First-principles data

r²SCAN+D3(BJ) gives Te2Se (P6_3mc) (+3% [0001] uniaxial strain, lateral dimensions fixed) (remark: doubtful) a reciprocal of the direction-averaged inverse hole effective mass of 0.359 m_e.
GGA-PBEsol gives In3Al4As6Sb (Imm2) (cell parameters taken from Ga3Al4As6Sb) (remark: doubtful) a reciprocal of the direction-averaged inverse hole effective mass of 0.206 m_e.
GGA-PBEsol gives Ag3AuC4N4S4 (P1) a reciprocal of the direction-averaged inverse hole effective mass of 0.941 m_e.
r²SCAN predicts that RbF (R3m) (remark: doubtful) has a reciprocal of the direction-averaged inverse hole effective mass of 3.678 m_e.
HSE06+D3 predicts that C6H6Cl2N2O (P-1) (remark: doubtful) has a reciprocal of the direction-averaged inverse hole effective mass of 3.029 m_e.
r²SCAN+D3(BJ) predicts that Mo2VReS8 (Imm2) (-1.2% equibiaxial strain in (010)) has a reciprocal of the direction-averaged inverse hole effective mass of 0.913 m_e, an elastic strain energy of 4.787 meV per atom and a mean in-plane stress σ_∥ (positive = tensile) of -3.608 GPa.
rev-vdW-DF2 predicts that LaClAt2 (R3m) ((0001)-plane biaxial strain: +3%, cell clamped out of plane) has a reciprocal of the direction-averaged inverse hole effective mass of 0.526 m_e, an elastic strain energy of 16.40 meV per atom and a mean in-plane stress σ_∥ (positive = tensile) of 2.170 GPa.
SCAN+rVV10 gives CaMg2MnSe4 (Fmmm) (remark: doubtful) a reciprocal of the direction-averaged inverse hole effective mass of 0.740 m_e.
LDA gives Ca5B3O9F (Cm) (strained +6.75% in shear between [100] and [010]) (remark: doubtful) a reciprocal of the direction-averaged inverse hole effective mass of 6.325 m_e.
optB88-vdW predicts that AgPbSeF (P4/nmm) has a reciprocal of the direction-averaged inverse hole effective mass of 0.603 m_e.
r²SCAN+rVV10 predicts that MoTe2 (P-6m2) (P = 2 GPa) (remark: doubtful: two programs disagree under rev-vdW-DF2) has a reciprocal of the direction-averaged inverse hole effective mass of 1.804 m_e.
r²SCAN predicts that Ag2SiSe3 (P21/c) has a reciprocal of the direction-averaged inverse hole effective mass of 1.050 m_e.
rVV10 predicts that CH7Al3O (P-1) has a reciprocal of the direction-averaged inverse hole effective mass of 1.188 m_e.
AM05 predicts that CuGa2PS2 (I-4m2) ([001] axis strained uniaxially by +1.5%) has a reciprocal of the direction-averaged inverse hole effective mass of 0.300 m_e, an elastic strain energy of 1.021 meV per atom and a uniaxial tensile stress (negative in compression) of 1.126 GPa.
SCAN+rVV10 gives K5AuO2Se (P4/mmm) (remark: doubtful) a reciprocal of the direction-averaged inverse hole effective mass of 2.171 m_e.
GGA-PBEsol gives Na2NiO2 (Immm) (-0.5% biaxial strain in the (100) plane) a reciprocal of the direction-averaged inverse hole effective mass of 3.484 m_e, an elastic strain energy of 0.411 meV per atom and a mean in-plane stress σ_∥ (positive = tensile) of -0.853 GPa.